DFT results

monoclinic C14H18Br4GeN2 (C2/m) by DFT-HSE06 -> theoretical minimum direct band gap 2.94 eV, theoretical band gap including spin-orbit coupling 2.93 eV
monoclinic Rb2Sb4O11 (C2/m) by DFT-r2SCAN -> elastic constant C11 142 GPa, elastic constant C12 47.5 GPa, elastic constant C13 54.8 GPa, elastic constant C22 172 GPa, elastic constant C23 43.8 GPa, elastic constant C33 169 GPa
monoclinic Pd-Zn-In compound Pd6Zn3In (P2_1/m) by DFT-r2SCAN -> shortest Pd–Zn bond length 2.54 Å, Pd–Pd nearest-neighbor distance 2.67 Å, shortest Pd–In bond length 2.71 Å
Rb3Mo2Cl9 (P63/mmc) by r²SCAN+U+rVV10 -> shortest Mo–Cl bond length 2.40 Å, shortest Rb–Cl bond length 3.43 Å
monoclinic cesium magnesium neptunium sulfide (Cs2MgNp2S6) (C2/m) by r²SCAN+rVV10 -> mean atomic volume 30 A^3/atom
tetragonal Y-Pd-Zn-Ga compound Y2Pd3ZnGa4 (P-4m2) by DFT-r2SCAN -> intraband plasma frequency 5.16 eV, Fermi velocity v_F (rms) 5.76 ×10⁵ m/s, resistivity–mean free path product (ρλ) 11.4 ×10⁻¹⁶ Ω m², ω_p,min 3.34 eV, maximum plasma energy ħω_p 5.86 eV, ρ_0λ along the best axis 8.93 ×10⁻¹⁶ Ω m²
tetragonal lanthanum copper tin germanide (La2Cu4SnGe3) (P-4m2) by DFT-r2SCAN -> Bader volume averaged over La sites 21.9 Å³, Bader volume averaged over Cu sites 15.3 Å³, Bader volume averaged over Sn sites 22.4 Å³, Bader volume averaged over Ge sites 20.6 Å³
hexagonal Yb-Mg-Sn compound YbMgSn (P-62m) by DFT-r2SCAN -> Pugh's ductility index (B/G) 1.30, v_l 3.81 km s⁻¹, S-wave velocity V_S 2.35 km s⁻¹, Debye sound velocity v_D 2.59 km s⁻¹, Debye temperature (Θ_D) 261 K, minimum phonon thermal conductivity 0.54 W m-1 K-1
orthorhombic calcium indium silicide (Ca2InSi2) (Cmmm) by DFT-r2SCAN -> elastic constant C11 123 GPa, elastic constant C12 22.5 GPa, elastic constant C13 33.7 GPa, elastic constant C22 72.4 GPa, elastic constant C23 29.9 GPa, elastic constant C33 80.1 GPa
C14H32B2MnO18 (P-1) by r²SCAN+rVV10 -> energy above the convex hull 99 meV/atom, cohesive energy per atom 4.58 eV per atom, density 1.63 g/cm3
tetragonal Ta-V-Os compound Ta6VOs (I4/mmm) by DFT-r2SCAN -> color coordinate L* 78, a* coordinate in CIELAB color space 1, CIELAB b* (+ yellow, − blue) 1, chroma in the CIE L*a*b* colour space 2
tetragonal Tl3Na2I3Br2 (I4/mmm) by DFT-r2SCAN -> r2SCAN gap without SOC 2.62 eV
C30H22Cl2N2O4Pt (P-1) by r²SCAN+rVV10 -> mean Bader effective charge Q_B of N -1.11 e, mean Bader effective charge Q_B of H 0.15 e, mean Bader effective charge Q_B of Pt 0.63 e, mean Bader effective charge Q_B of C 0.14 e, mean Bader effective charge Q_B of O -1.20 e, mean Bader effective charge Q_B of Cl -0.55 e
rhombohedral La-Mg-Pd-Zn compound LaMg2Pd4Zn (R-3m) by DFT-r2SCAN -> width of the energy range where the principal components of Re ε differ in sign 0.00 eV, interband ε_2 averaged over 800–2500 nm 46
tetragonal Ce2Li2As2O (I4/mmm) by DFT-r2SCAN -> shortest Li–O bond length 2.14 Å, shortest Ce–O bond length 2.33 Å, shortest Li–As bond length 3.00 Å
tetragonal SnCd2SiAs4 (I-42m) by r²SCAN+rVV10 -> mean Bader effective charge Q_B of Cd 0.54 e, mean Bader effective charge Q_B of Sn 0.85 e, mean Bader effective charge Q_B of Si 1.29 e, mean Bader effective charge Q_B of As -0.81 e
triclinic C13H9ClN2O4 (P-1) by r²SCAN+rVV10 shifted to the HSE06 gap -> n (λ = 589 nm, E at 38° to a) 1.53, refractive index at 589 nm in a direction 43° from the b axis 1.94, principal index of refraction at λ = 589 nm with vibration direction 47° from c 2.09
hexagonal lanthanum cobalt aluminum germanide (La3CoAl3Ge2) (P-62m) by DFT-r2SCAN -> La-5d N(E_F) per eV per La atom 0.47, La-4f N(E_F) per eV per La atom 0.039, Co-3d N(E_F) per eV per Co atom 0.48, Al-3p N(E_F) per eV per Al atom 0.13, Ge-4s N(E_F) per eV per Ge atom 0.006, Ge-4p N(E_F) per eV per Ge atom 0.080
orthorhombic Sr-Pd-Al compound SrPdAl (Pbcm) by DFT-r2SCAN -> width of the energy range where the principal components of Re ε differ in sign 0.00 eV, interband ε_2 averaged over 800–2500 nm 31
tetragonal Mg-Ir-Pt compound Mg2IrPt (P4/mmm) by DFT-r2SCAN -> elastic constant C11 189 GPa, elastic constant C12 131 GPa, elastic constant C13 117 GPa, elastic constant C33 216 GPa, elastic constant C44 96.4 GPa, elastic constant C66 98.3 GPa
monoclinic C4H3AgN2O (P2_1/c) by r²SCAN+rVV10 -> V_zz(Ag) -18.8 ×10²¹ V/m², EFG asymmetry (Ag) 0.38, V_zz(O) -13.3 ×10²¹ V/m², EFG asymmetry (O) 0.53, magnitude of C_Q(O) 8.26 MHz, highest zero-field quadrupole resonance frequency of the O nuclei 2.36 MHz
rhombohedral francium sodium aluminum fluoride (Fr2NaAlF6) (R-3m) by DFT-r2SCAN -> mean atomic volume 17 A^3/atom
tetragonal ordered Zr2In0.5Ga0.5 (P4/mcc) by DFT-r2SCAN -> shear modulus 51.4 GPa, Young's modulus 133 GPa, ν 0.29, density 7.01 g/cm3, bulk modulus 105 GPa, A^U 0.56
tetragonal BeCu2GeSe4 (I-42m) by DFT-r2SCAN -> elastic constant C11 99.8 GPa, elastic constant C12 55.9 GPa, elastic constant C13 56.8 GPa, elastic constant C33 106 GPa, elastic constant C44 46.7 GPa, elastic constant C66 46.7 GPa